formula, symmetry, method, computed lowest direct bandgap [eV]
Al1 As3 Ga3 N1, "Pmm2, No. 25", HSEsol, 0.585
Ba2 Mo1 O6 Pb1, "I4/m, No. 87", r²SCAN, 1.593